DFT results

molybdenum (Im3̄m), Ru-F complex (substitutional Ru and off-center substitutional F on two Mo sites), cell with 108 lattice sites, actual separation 2.66 Å, nominal site separation 2.73 Å, 1 bridging host atom, F 4-fold coordinated to Mo / r2SCAN (remark: this method missed its lab check on indium's pairs in Cu and Ag; may include binding to the vacancy beside F) / binding energy of the complex (positive if association is favoured) 0.368 eV